reaction Ir(MeCp)(cod)* → Ir(cod)* + (MeCp)* on Ir(111) precovered with 7.4 O per nm², 1.61 nm² cell, cod: 1,5-cyclooctadiene by optB88-vdW//rev-vdW-DF2 (remark: the same calculation in rev-vdW-DF2 missed its lab check on clean surfaces' barriers; includes a transfer of charge that depends on the cell, and is probably overstated; DFT didn't follow the whole path) -> reaction barrier measured from the adsorbed reactant 1.34 eV
hydrogen-terminated germanium (111) with one Ge-H bond per top-layer atom, etch step (*Ge)GeCl3 + HCl(g) → *GeH + GeCl4(g) (HCl breaking the last Ge-Ge back bond), in-plane cell area of 1.25 nm² by transition-state theory on RPBE//r²SCAN+rVV10 (remark: r2SCAN+rVV10 missed its lab check on barriers) -> base-10 logarithm of the reaction rate in s⁻¹ per unoccupied site, starting from the gaseous reactant at 1 Torr and 25 °C -36.3, base-10 logarithm of the reaction rate in s⁻¹ per unoccupied site, starting from the gaseous reactant at 1 Torr and 250 °C -19.6, base-10 logarithm of the reaction rate in s⁻¹ per unoccupied site, starting from the gaseous reactant at 1 Torr and 600 °C -10.5
bare AlN(10-10), Si atom (in Cl4Si2; bonded to 2 Cl and Si, and to N of the surface; one of 2 alike) of reacted Si2Cl6 (split into Cl4Si2 (on Al and N) and 2 × Cl (on Al)), coverage 1.08 per nm² by HSE06 ΔSCF on r²SCAN+rVV10 geometries (remark: its lab check passed, but had no case like this; other products may be lower) -> Si 2p3/2 BE (vs. E_vac of the adsorbate-free surface, one-point calibration to experiment) 107.61 eV
the reaction SiH3N(CH3)2* → N(CH3)2* + SiH3* on Si-terminated Mo3Si(110) precovered with 16.3 O per nm², 1.35 nm² cell by optB88-vdW//rev-vdW-DF2 (remark: the same calculation in rev-vdW-DF2 missed its lab check on clean surfaces' barriers; the barrier may be too high, as the path starts above the reactants' lowest state; the surface itself rearranges; counts from the reactant's rearranged layer; the top may be too high, as its layer is in a higher form than the reactant's; the search may have missed a lower arrangement of the layer; may include a further rebuilding of the surface; any barrier to entering the layer is left out) -> TS energy vs. gas-phase reactant -0.03 eV
deprotonation of [Hg(C2O4)(H2O)3] in water to give [Hg(C2O4)(OH)(H2O)]⁻, H2O and H⁺, ligand, in any protonation state: oxalate by ωB97M-V/SMD//B3LYP-D4 with 12 explicit outer waters (remark: this method missed its lab check; the method's mean absolute error on like measurements is 1.6 log units) -> acid ionization constant (pK_a) at 25 °C 7.2, ΔG° of reaction at 25 °C 41.2 kJ mol⁻¹
B1 magnesia, Pt_Mg, net magnetization 1 μB (q = -1), 0 μB (q = -2) by HSE06 -> (-/2-) CTL above the VBM 5.50 eV, (-/2-) CTL below the CBM 1.04 eV
a free-standing (011) film of 8 cation layers cut from polar orthorhombic (Pca21) HfO2, polar axis c, with 1 × (OH⁻ added on the positive face and H⁺ added on the negative face) per 37 Å² cell by r²SCAN+rVV10 (remark: not checked against measurements; the bare film is only metastable) -> total-energy change per pair of compensating surface charges, relative to the bare film, with H2O consumed (negative if favored) -3.163 eV
amorphous In-Zn oxide (In:Zn = 1:2), hydroxyl's O at interstitial H (charge +1) by LAK with a full core hole on r²SCAN geometries (remark: such values missed their lab check; a learned potential made the glass; some sites aren't minima in HSE06; some sites include a lasting rearrangement of the glass) -> mean E_onset at the O K edge (9 sites bonded to 1 In + 2 Zn, threshold 0.25 Mb, broadening 1 eV, calibrated to expt. ZnO peak) 533.38 eV, mean O K-edge NEXAFS onset of the 6 sites having 3 Zn as bonded neighbours (threshold of 0.25 Mb, spectra broadened by 1 eV and calibrated to the experimental peak of ZnO) 533.58 eV, E_centroid (O K-edge XAS, 528–548 eV, 1 eV broadening, calibrated to expt. ZnO peak, avg. of 27 sites) 539.45 eV, centre of gravity of the oxygen K-edge X-ray absorption from 528 to 548 eV, with 1 eV broadening and the energy scale set by the measured ZnO peak, smallest of 27 site values 539.07 eV, highest of 27 site-resolved oxygen K-edge absorption centroids (taken from 528 to 548 eV, spectra broadened by 1 eV and calibrated to the experimental ZnO peak) 539.95 eV, O K-edge centroid scatter (1σ, 27 sites) 0.26 eV
an O vacancy with added S near the interface of nitrided SiO2 on the polar faces of 4H-SiC, 0.9 Å into the amorphous SiO2 from interface 1, the Si face, (0001), of 4H-SiC against nitrided SiO2 by HSE06 (remark: one site in one model) -> spin-only total magnetic moment of the supercell, charge state 0 0.00 Bohr magnetons, shortest bond length of the S atom, to Si, charge state 0 2.097 angstrom, q_IAO(S), charge state 0 -0.42 e
gaseous GeCl3(OAc), name: (acetato)trichlorogermane by G0W0@ωB97X-D3(BJ)//ωB97X-D3(BJ) -> negative of the energy of occupied level 13 relative to vacuum, counted from the highest, degenerate levels grouped 16.8 eV, negative of the energy of occupied level 14 relative to vacuum, counted from the highest, degenerate levels grouped 17.3 eV, negative of the energy of occupied level 15 relative to vacuum, counted from the highest, degenerate levels grouped 17.8 eV
Si0.5Ge0.5(100)-(2×1) slab whose dimer atoms each carry one H, Cl atom (in Cl5Si2; bonded to Si; one of 5 alike) of the adsorbed product of the step Si-H* + Si2Cl6 → Si-Si(SiCl3)Cl2* + HCl (SiCl3 = trichlorosilyl), θ = 0.82 nm⁻² by HSE06 ΔSCF on r²SCAN+rVV10 geometries (remark: its lab check passed, but had no case like this; one random arrangement of the alloy; the product may have lower forms) -> Cl 2p3/2 BE (vs. E_vac of the adsorbate-free surface, one-point calibration to experiment) 204.90 eV
hydroxyl-terminated α-Al2O3(0001) with 15.3 bridging OH groups per nm², etch step *Al + *OH + HF(g) + HF(g) → *Al-F + HF(g) + H2O(g) (HF turning OH into H2O, with a second HF as the proton's relay), cell area 1.37 nm² by ωB97M-V//r²SCAN+rVV10 (remark: not checked against measurements; a barrierless path may exist; a better way to the gas may need less; a higher saddle may lie on the way; a lower path may exist; a surface atom is also pulled from its site; the saddle covers only a later part of the step) -> overall barrier including desorption (largest rise from any state to a later one) 3.29 eV
Si2H6* → SiH3SiH2* + H* on Co/Si-terminated CoSi(100) with 1.9 Cp/nm² preadsorbed, A = 1.56 nm² by harmonic transition-state theory on RPBE//rev-vdW-DF2 -> log10 of the site-normalized backward rate constant in s⁻¹ at unit coverages, 300 °C 7.8, log₁₀ of the reaction probability per gas-surface collision at 300 °C, without blocking by the layer 0.0
an intermediate of the gas-phase ligand exchange InF3 + SnCl4 → InClF2 + SnCl3F, singlet, with both the old and the new bonds by ωB97X-D3(BJ) -> d(Sn–F) for the bond formed by the reaction 2.14 angstrom, Mayer bond order of the Sn–F bond formed in the reaction 0.39
hydrogen-terminated silicon (111) with one Si-H bond per top-layer atom, etch step (*Si)SiI3 + HI(g) → *SiH + SiI4(g) (HI breaking the last Si-Si back bond; once the site has reacted with 2 HI), in-plane cell area of 1.15 nm² by HSE06-D3(BJ)//r²SCAN+rVV10 (remark: not checked against measurements; may include the relief of strain in an etched pit; other bonds change too; the product probably lies well above its usual form) -> net energy change from isolated reactants to isolated products -0.09 eV
ZrSiO4 [I41/amd], N on O's site, charge +3, spin 1, about C1 symmetry, nucleus: O with 1 Si at 1.63 Å and 2 Zr at 2.12 to 2.27 Å, 2.91 Å from the atom with the most spin by r²SCAN on HSE06 geometries (remark: this charge is never the stable one; a lower, rearranged state exists; in a test radical the isotropic part was over 25% off the all-electron value) -> ¹⁷O hyperfine coupling (A_xx + A_yy + A_zz)/3 -1.95 MHz, axial component of the ¹⁷O hyperfine tensor, (A∥ − A_iso)/2 -1.16 MHz
HfO2/SiO2/Si(001), Hf atom (bonded to 6 O at 1.95 to 2.47 Å; 2.5 Å from the defect's centre; 0.6 Å into the amorphous HfO2 from the SiO2/HfO2 interface nearest the channel's upper face) at an O vacancy (charge 0; 1.6 Å into the amorphous HfO2 from the SiO2/HfO2 interface nearest the channel's upper face) in a stack by HSE06 (remark: one small model of the interface; atoms move off their sites; the defect has rebonded away from its first site) -> q_Hf (IAO, ground state) 1.61 e
cubic diamond (carbon), Na_C, charge -1, spin 1, about C2v symmetry, nucleus: C with 4 C at 1.47 to 1.55 Å, 1.47 Å from the atom with the most spin, mean of 6 alike by r²SCAN on HSE06 geometries (remark: in a test radical the isotropic part was over 25% off the all-electron value) -> A_iso(¹³C) -11.1 MHz, ¹³C anisotropic hyperfine parameter b (A∥ = a + 2b) -0.55 MHz
amorphous ternary oxide containing gallium and zinc in a mole ratio of 5 to 1, O atom (bonded to 3 Ga; 3.20 Å from the defect) at interstitial H (charge +1; as a hydroxyl; nearest metals Ga at 2.4 Å, Ga at 2.4 Å, Ga at 2.5 Å, Ga at 2.9 Å and Zn at 3.1 Å) by r²SCAN (remark: not checked against measurements; a learned potential made the glass; without the cell's charged background, about 0.2 eV higher per unit of positive charge; with the core hole its sign may differ) -> initial-state O 1s binding energy relative to the average for oxygen in the defect-free film 1.16 eV, initial-state oxygen 1s core-electron binding energy minus that of the same atom without the defect 0.07 eV
hydroxylated (101) face of α-cristobalite SiO2 with 4.9 OH nm⁻² present as single silanols, band of the symmetric Hf-Cl stretch of Cl bonded to Hf (mixed with the skeletal bend at Hf bonded to three Cl and three O; one mode per cell) at the reacting site after the step Ta-O-H* + HfCl4 → Ta-O-HfCl3* + HCl (earlier: TaCl5 binds at O-H and loses Cl as HCl, then H2O replaces the grafted group's Cl with OH, releasing HCl (four times)), simulation cell of 1.6 nm² by PBEsol (remark: the product may have lower forms) -> ⟨d⟩ of the stretching bonds 2.383 angstrom
Mo-substitutional Au in freestanding ML 2H-MoS2 by r²SCAN+rVV10 (remark: such values missed their lab check) -> (+/0) CTL above the VBM 0.40 eV
the reaction SiCl4* → SiCl3* + Cl* on Ni/Si-terminated NiSi(111) precovered with 6.9 Cl per nm², 1.16 nm² cell by harmonic transition-state theory on r²SCAN+rVV10//rev-vdW-DF2 (remark: the same calculation in rev-vdW-DF2 missed its lab check on clean surfaces' barriers; the saddle has no imaginary mode on a rigid slab; the saddle is mainly another motion than the bond's breaking; may be too fast, as any rise to the separated fragments isn't counted) -> base-10 logarithm of the forward reaction rate constant in s⁻¹ at 200 °C -11.6, base-10 logarithm of the forward reaction rate constant in s⁻¹ at 300 °C -7.5, base-10 logarithm of the forward reaction rate constant in s⁻¹ at 400 °C -4.6, log₁₀ of the reaction probability per gas-surface collision at 300 °C, without blocking by the layer -20.1
amorphous In-Ga-Zn-O (In:Ga:Zn = 1:2:1), O atom (bonded to 3 In and 1 Ga; 3.51 Å from the defect) at an O vacancy with one H 3.5 Å away (charge -1; as H on metal; the missing O was bonded to 1 In and 2 Ga; the metals nearest to the vacant site are In at 1.5 Å, Ga at 1.7 Å, In at 2.6 Å, Ga at 2.9 Å and Ga at 3.2 Å) by HSE06 on r²SCAN geometries (remark: such values missed their lab check; a learned potential made the glass; metals trap two of the electrons, and in HSE06 such forms are almost never as stable as charge +1) -> C_Q (e²qQ/h) of ¹⁷O -2.94 MHz
anion-doped polar o-ZrO2 with 3.12% of the anion sites occupied by N and 1.56% of the O sites vacant as charge compensation, (001)-oriented film under +2% in-plane biaxial strain, Zr32O61N2 cell, homogeneous polarization reversal in which the polar layers become spacers and the spacers become polar by r²SCAN (remark: the same calculation in r2SCAN+rVV10 missed its lab check; real films switch at far lower fields) -> intrinsic coercive field for forward switching, from the steepest slope of the energy path 21.0 MV/cm, intrinsic coercive field from the maximum slope of the switching path, backward 23.0 MV/cm
zircon-type hafnium orthosilicate, Co_i by HSE06 -> closest cobalt–oxygen distance, charge state -3 1.91 angstrom
beta-silicon nitride, vanadium incorporated on the Si sublattice, charge 0, spin 1/2, about Cs symmetry, nucleus: Si with 4 N at 1.72 to 1.73 Å, 3.08 Å from the atom with the most spin by r²SCAN on HSE06 geometries -> Voronoi spin population of the atom 0.004 electrons
Zn2SnO4 (P4122) with Ga replacing 6.25% of the Zn atoms, i.e. 1.5×10²¹ Ga atoms per cm³, ordered neutral dopants, site CN = 6 (O neighbors), undoped-host lattice (r2SCAN), site sym. 2, w/o SOC by TASK on r²SCAN geometries (remark: not checked against measurements; another form is close in energy, and other methods may prefer it) -> height of the Fermi level above the conduction band bottom for rigid-band doping of the pure crystal to the same free-electron density 1.286 eV, Fermi-level DOS of the undoped crystal in the rigid-band approximation (RBA) at the same electron density n 2.3e+21 per eV per cm³
product complex of the gas-phase ligand exchange Zr(N(CH3)2)4 + Si2H6 → ZrH(N(CH3)2)3 + CH3N(CH3)SiH2SiH3, singlet spin state by ωB97X-D3(BJ) -> molar entropy at 298 K and 1 bar referenced to the isolated reactants -197.6 J/(mol K), bond length d_Zr–Si of the additional bond between the two reacting species 2.89 angstrom, MBO of the extra Zr–Si bond between the two reactants 0.24, bond length d_Zr–H of the additional bond between the two reacting species 2.62 angstrom, MBO of the extra Zr–H bond between the two reactants 0.12, Hirshfeld fragment charge (first reactant) 0.12 e
the aqueous equilibrium [Bi(H3SiO4)(H2O)7]²⁺ ⇌ [Bi(H3SiO4)(OH)(H2O)5]⁺ + H2O + H⁺, ligand, in any protonation state: silicate by PBE0-D3(BJ)/SMD//B3LYP-D4 with 12 explicit outer waters (remark: the same calculation in ωB97M-V/SMD missed its lab check; the method's mean absolute error on like measurements is 2.2 log units) -> acid ionization constant (pK_a) at 25 °C 0.0
added hydrogen atom in amorphous TaC, single-cell result, rate-determining transition state of the easiest path percolating through the periodic cell, local environment C 1.41, Ta 1.94, Ta 1.95, Ta 2.36 Å, without zero-point energy by r²SCAN (remark: not checked against measurements; for H in metallic glasses such barriers are mostly above the measured ones; a learned potential made the glass) -> per-atom activation energy of the permeation coefficient with H2 gas as the reference state 1.10 eV, activation energy for diffusion Q_d 1.47 eV
amorphous In-Zn oxide (In:Zn = 2:1), O atom (bonded to 2 In and 2 Zn; 2.90 Å from the defect) at an O vacancy (charge 0; the missing O was bonded to 1 In and 3 Zn; nearest metals Zn at 1.9 Å, In at 2.2 Å, Zn at 2.3 Å, Zn at 2.3 Å and In at 3.3 Å) by r²SCAN (remark: not checked against measurements; a learned potential made the glass; includes a lasting rearrangement of the glass; with the core hole its sign may differ) -> initial-state O 1s binding energy relative to the average for oxygen in the defect-free film -0.30 eV, initial-state oxygen 1s core-electron binding energy minus that of the same atom without the defect -0.25 eV
adsorbate-free Au(111), etch step Cl2(g) → Cl (on 2 Au) + Cl (on 3 Au) (Cl2 breaking its Cl-Cl bond), cell area 1.16 nm² by transition-state theory on rev-vdW-DF2//r²SCAN+rVV10 (remark: not checked against measurements; a structure isn't fully relaxed) -> log k (k in s⁻¹) for barrier crossing from the initial state at 25 °C 11.4, log k (k in s⁻¹) for barrier crossing from the initial state at 250 °C 11.6, log k (k in s⁻¹) for barrier crossing from the initial state at 600 °C 11.7